Calculated properties

r2SCAN, harmonic run on P4ScY3 [R-3m] finished: min ω_opt(Γ) (r2SCAN, < 0 if imaginary) = 94 cm^-1, r2SCAN maximum zone-center phonon frequency without the nonanalytic correction = 340 cm^-1, lowest cell-doubling phonon frequency (r2SCAN, negative if imaginary) = 50 cm^-1, frequency of the most unstable phonon mode from r2SCAN (negative, or 0 if all modes are stable) = 0 cm^-1, maximum phonon frequency (r2SCAN) = 340 cm^-1, r²SCAN mean phonon frequency = 213 cm^-1